Simulation summary

With r²SCAN+rVV10 shifted to the HSE06 gap, we obtain for the strontium bismuth copper selenide SrBiCuSe3 (P2_1/m) a real part of the refractive index at 589 nm with the electric field 21° off the a axis of 3.23, a refractive index for 589 nm light polarised parallel to the b-axis of 3.35 and a n at 589 nm along the indicatrix axis 34° from the crystallographic c axis of 3.47.